With DFT-r2SCAN, we obtain for Rh5Fe3 (space group Cmmm) a DOS(E_F) of 0.65 per eV per atom.

With DFT-r2SCAN, we obtain for NiPa2C2 (space group I4/mmm) a DOS(E_F) of 0.46 per eV per atom.

Calculations on BaPdPt (space group Imma) with DFT-r2SCAN yield a DOS(E_F) of 0.24 per eV per atom.

Calculations on Ni2Hf3Ge3 (space group Cmcm) with DFT-r2SCAN yield a DOS(E_F) of 0.44 per eV per atom.

Calculations on VAlEu3S7 (space group P6_3) with DFT-r2SCAN yield a DOS(E_F) of 1.00 per eV per atom.

Calculations on Sr2Mg4Sn3Ge (space group P-4m2) with DFT-r2SCAN yield a DOS(E_F) of 0.24 per eV per atom.

Calculations on ordered Tl2Te0.5Se2.5 (space group I4/m) with r²SCAN+rVV10 yield a DOS(E_F) of 0.53 per eV per atom.

With DFT-r2SCAN, we obtain for PdNiW (space group Cmcm) a DOS(E_F) of 0.60 per eV per atom.

Calculations on RhPd3Ge2 (space group Pmc21) with DFT-r2SCAN yield a DOS(E_F) of 0.26 per eV per atom.

With DFT-r2SCAN, we obtain for In3Co2La8 (space group Pmn2_1) a DOS(E_F) of 0.68 per eV per atom.

Calculations on C15 Cr2Nb with DFT-r2SCAN yield a DOS(E_F) of 0.99 per eV per atom.

With DFT-r2SCAN, we obtain for In5La6Ge (space group Cmmm) a DOS(E_F) of 0.72 per eV per atom.